Computed values

| Compound | Space group | System | Theory | Lattice parameter along the a axis [Å] | Unit cell dimension b [Å] | c-axis length [Å] | ρ [g cm⁻³] | Mean distance to the closest neighbouring atom [Å] | Shortest Hf nearest-neighbour distance [Å] |
|---|---|---|---|---|---|---|---|---|---|
| monoclinic HfZr₂TiSi₄ | Pm, no. 6 | -2% uniaxial strain along [001] | PBE | 6.931 | 3.777 | 10.24 | 6.455 | 2.558 | 2.632 |